Calculated properties

With DFT (r2SCAN), we obtain for a (001) slab of LiBr (thickness ≈ 14 Å, Ag substituted for the outermost Li) a theoretical direct gap Eg,dir of 3.602 eV.

In experiments on Bi2Te3 (R-3m), the electron affinity is 5.2 eV. Calculations on a 2D sheet of Bi₂Te₃ [R3̄m] (2L) with PBE+D3(BJ) yield an electron affinity of 4.4 eV.

With DFT (PBEsol), we obtain for the (100) surface of MoHfO₅ [Pmn2₁] (7.7 Å thick) an electron affinity of 5.0 eV.

With RPBE, we obtain for the (100) surface of HfCo₂Si₂ [I4/mmm] (3.7 Å thick) an electron work function of 4.5 eV.

With RPBE, we obtain for the (110) surface of ZnBaF₄ [Cmc2₁] (4.0 Å thick) an electron affinity of 0.9 eV.

With PET-MAD-S 1.6 (machine-learned potential), we obtain for AlGaSc₃N₅ [Cm] an enthalpy of formation of -1.6 eV/atom.

With DFT (PBEsol), we obtain for the (100) surface of NiZnGa4 [C2/m] (10.0 Å film) an electron work function of 4.3 eV.

With DFT (PBEsol), we obtain for the (110) surface of AlGaMnCr₃ [P4mm] (4.1 Å thick) (remark: doubtful) a mean NN distance of 2.271 Å, a geometric slab thickness excluding atomic radii of 2.832 Å and a smallest interatomic separation of 2.085 Å.